First-principles data

When hexagonal Co3Ni2Pr (No. 191) is calculated with r2SCAN meta-GGA (remark: 4f moments left out), the magnetization M is 1.0 μ_B/atom. When YbHg2 (P6/mmm) is calculated with r2SCAN meta-GGA, the magnetization M is 0.0 μ_B/atom. We ran HSE06 hybrid DFT on tetragonal AgAlHg2Se4 (No. 121) and found that its magnetization M is 0.0 μ_B/atom. We ran r2SCAN meta-GGA on hexagonal Pb3Sn3Zr10 (No. 189) and found that its magnetization M is 0.0 μ_B/atom.